DFT results

- a free-standing (100) film of 12 cation layers cut from tetragonal (P42/nmc) Hf0.5Zr0.5O2, indexed on a 3.6 × 3.6 × 5.2 Å cell, Hf and Zr in alternate planes, bare: r²SCAN+rVV10 (remark: not checked against measurements; the k-mesh can miss a band edge) electron affinity measured from the bulk E_C to the mean of the two surface vacuum levels 1.43 eV